First-principles data

formula  system  functional  remark  result
AlN(10-10) with 1 ML NH2 atop surface Al and 1 ML H atop surface N (one per site)  band of the antisymmetric N-H stretch of weakly hydrogen-bonded NH2 bonded to Al and Mo (one mode per cell) at the reacting site after the step N-H* + MoO2Cl2 → N-MoO2Cl* + HCl, simulation cell of 0.9 nm²  GGA-PBEsol  not checked against measurements; the product may have lower forms; rough, from few k-points  infrared intensity (per cell, summed over both in-plane directions) 42 km/mol
β-Si3N4(0001) with 6.0 NH2 and 6.0 NH per nm²  band of the Hf-N stretch of N bonded to two C and Hf (mixed with the torsion of CH3 bonded to N; one mode per cell) at the reacting site after the step N-H* + HfCp(NMe2)3 → N-Hf(C5H5)(NMe2)2* + HNMe2, 1.5 nm² cell  rev-vdW-DF2  not checked against measurements; the product may have lower forms; less sure, as it couples to atoms that were held  infrared intensity (per cell, field normal to the surface) 0.2 km/mol